DFT results

crystal	space group	method	C44 [GPa]	C55 [GPa]	C66 [GPa]	C15 [GPa]	C25 [GPa]	C35 [GPa]
La4Cu2Ag5	P2/m	r²SCAN	15.9	12.6	20.4	-5.7	0.7	-3.5